DFT results

otherwise H-terminated Ge(001)-(2×1), reaction SiH2* → Si* + H2(g) (elimination from an adsorbed fragment; the group's H leaves with one of its own H atoms) bridging neighbouring atoms of two dimers in one row (Ge and Ge), cell cross-section 2.56 nm² parallel to the surface by ωB97M-V//r²SCAN+rVV10 (remark: not checked against measurements) -> activation energy 2.10 eV, reverse activation energy from the adsorbed products 0.75 eV